Simulation summary

* hexagonal Rb2S2 in P-62m, H_i: r²SCAN+rVV10 with HSE06 band edges transition level ε(−1/0) measured from the VBM 1.33 eV, transition level ε(−1/0) measured down from the CBM 1.34 eV
* monoclinic CdP4 in P2_1/c, O_P, on the 4e position, fractional coordinates 0.26, 0.21, 0.75: r²SCAN with HSE06 band edges transition level ε(−1/+1) measured from the VBM 0.27 eV, transition level ε(−1/+1) measured down from the CBM 0.76 eV
* LiSbF6 in R-3, Mo on Sb's site: hybrid DFT (HSE06) transition level ε(0/+1) measured from the VBM 4.04 eV, transition level ε(0/+1) measured down from the CBM 3.72 eV, transition level ε(−1/0) measured from the VBM 6.45 eV, transition level ε(−1/0) measured down from the CBM 1.32 eV
* monoclinic HfO2, Ca_Hf–F_i center: PBE0 (remark: Ca_Hf–F_i(-1) can rearrange into a lower defect; the host may rearrange around Ca_Hf–F_i(-1); Ca_Hf–F_i can rearrange into a lower defect) transition level ε(−3/−1) measured from the VBM 2.51 eV